Computed values

an extra Ni atom in borophosphosilicate glass with three B and two P to 14 Si, charge +2, mean over cells' lowest sites / DFT (r2SCAN) (remark: this method missed its lab check; the glass is a bond-switching model) / dNN of Ni: 1.88 Å
Ta (space group Im-3m), substitutional Ni on the Ta site at the 1/2⟨111⟩ 71° mixed dislocation, b = 1/2⟨111⟩, ξ ∥ ⟨111⟩, (110) glide plane, defect repeated periodically every 8.5 Å along the line / DFT-PBEsol / dNN(Ni) at the dislocation core: 2.47 Å / Löwdin charge on Ni at the dislocation core: 0.50 e / distance from the dislocation core center to the most stable site: 1.5 Å / excess Voronoi volume of the lowest-energy site, evaluated in the undecorated dislocation core: -4.4 %